Calculated properties

DFT-r2SCAN predicts that ordered Hf0.2Zr0.8N in I4/m, tetragonal has a mean atomic volume of 12.0 Å^3/atom. r2SCAN+U gives KCu4MgV3O13 in P21/m, monoclinic a ΔHf of -1.90 eV per atom. AMSET without the carriers' screening of phonons (r2SCAN's bands fitted to HSE06's, with spin-orbit coupling) gives Ag2MgGeS4 in Pc, monoclinic (temperature: 600, bands: hse06, carriers: electrons, doping: 19) a μe (AMSET, 600 K) of 61 cm2/V·s, an electron drift mobility along the second-best axis at T = 600 K from AMSET of 60 cm2/V·s, a ratio of POP to total scattering rate for electrons in the pristine crystal at T = 600 K of 93 %, an electron POP scattering rate at 600 K (undoped crystal) of 102.3 per ps, an AMSET carrier mobility at an n-type doping level of 10¹⁹ cm⁻³ and T = 600 K of 48 cm2/V·s and a σ (AMSET, ne = 10¹⁹ cm⁻³, T = 600 K) of 77 S/cm. DFT-r2SCAN predicts that Fe4AlSi3 in R3, rhombohedral has a site magnetic moment (max.) of 1.57 μ_B, a saturation magnetization of 0.70 T, an absolute value of the spin polarization at EF of 69 % and a magnetic energy difference ΔE = E_other − EFM (lowest-energy other order) of 43 meV per magnetic atom.